Within HSE, LiSr4Ta2NbO12 (I4/mmm) (remark: doubtful: the cell and its end members may not have kept one structure) is found to have an energy of mixing from LiSr4Ta3O12 and LiSr4Nb3O12 in the Im-3m structure of -0.265 meV/atom.
LiSr₄TaNb₂O₁₂ (I4/mmm, no. 139) was studied in mBEEF (remark: doubtful: the cell and its end members may not have kept one structure), where its energy of mixing from LiSr4Ta3O12 and LiSr4Nb3O12 in the Im-3m structure equals -0.346 meV/atom.